When Na$_{3}$Sc(PO$_{4}$)$_{2}$ (space group C2/m) is calculated with r²SCAN + SOC, the r²SCAN bandgap including SOC is 4.85 eV.
When lithium orthothioborate (space group Pnma) is calculated with r2SCAN, the first-order pressure coefficient of the electronic gap is -34.7 meV/GPa, the calculated volumetric deformation potential of the energy gap is 0.97 eV, the calculated logarithmic volume derivative of the minimum direct bandgap is 1.17 eV and the hydrostatic bulk modulus is 28.1 GPa.
When La$_{7}$Sb (space group Fm-3m) is calculated with r2SCAN, the bulk modulus K is 33 GPa.
We ran HSE06 on Li$_{16}$Nb$_{2}$ON$_{8}$ (space group R-3) and found that its calculated band-gap energy is 4.53 eV.